[DFT-r2SCAN] tetragonal BaPdIn₂Ge [I4mm]: ε2 at 0.5 eV excluding the intraband (Drude) term = 31, ε2 at 0.75 eV excluding the intraband (Drude) term = 13, ε2 at 1 eV excluding the intraband (Drude) term = 11, ε2 at 1.25 eV excluding the intraband (Drude) term = 16, ε2 at 1.5 eV excluding the intraband (Drude) term = 17, ε2 at 2 eV excluding the intraband (Drude) term = 22
[DFT-r2SCAN] cubic MnPdAuAl [F4̄3m]: ε2 at 0.5 eV excluding the intraband (Drude) term = 40, ε2 at 0.75 eV excluding the intraband (Drude) term = 21, ε2 at 1 eV excluding the intraband (Drude) term = 12, ε2 at 1.25 eV excluding the intraband (Drude) term = 13, ε2 at 1.5 eV excluding the intraband (Drude) term = 10, ε2 at 2 eV excluding the intraband (Drude) term = 3.8
[DFT-r2SCAN] tetragonal La₂MgNi₃As₄ [P4̄m2]: ε2 at 0.5 eV excluding the intraband (Drude) term = 46, ε2 at 0.75 eV excluding the intraband (Drude) term = 25, ε2 at 1 eV excluding the intraband (Drude) term = 19, ε2 at 1.25 eV excluding the intraband (Drude) term = 15, ε2 at 1.5 eV excluding the intraband (Drude) term = 17, ε2 at 2 eV excluding the intraband (Drude) term = 16
[DFT-r2SCAN] orthorhombic Cu₁₁Ga₃ [Amm2]: ε2 at 0.5 eV excluding the intraband (Drude) term = 92, ε2 at 0.75 eV excluding the intraband (Drude) term = 42, ε2 at 1 eV excluding the intraband (Drude) term = 21, ε2 at 1.25 eV excluding the intraband (Drude) term = 20, ε2 at 1.5 eV excluding the intraband (Drude) term = 13, ε2 at 2 eV excluding the intraband (Drude) term = 5.3
[DFT-r2SCAN] tetragonal NbRhPtCu [I4̄m2]: ε2 at 0.5 eV excluding the intraband (Drude) term = 2.9, ε2 at 0.75 eV excluding the intraband (Drude) term = 9.3, ε2 at 1 eV excluding the intraband (Drude) term = 22, ε2 at 1.25 eV excluding the intraband (Drude) term = 30, ε2 at 1.5 eV excluding the intraband (Drude) term = 31, ε2 at 2 eV excluding the intraband (Drude) term = 28
[DFT-r2SCAN] monoclinic Li₂Ta₃N₅ [C2/m]: ε2 at 3 eV excluding the intraband (Drude) term = 4.8, ε2 at 5 eV excluding the intraband (Drude) term = 6.4
[DFT-r2SCAN] monoclinic Nb₂Se₂S [P2₁/m]: ε2 at 3 eV excluding the intraband (Drude) term = 11, ε2 at 5 eV excluding the intraband (Drude) term = 11
[DFT-r2SCAN] HfMn4Sn [F-43m]: ε2 at 0.5 eV excluding the intraband (Drude) term = 72, ε2 at 0.75 eV excluding the intraband (Drude) term = 46, ε2 at 1 eV excluding the intraband (Drude) term = 46, ε2 at 1.25 eV excluding the intraband (Drude) term = 33, ε2 at 1.5 eV excluding the intraband (Drude) term = 30, ε2 at 2 eV excluding the intraband (Drude) term = 26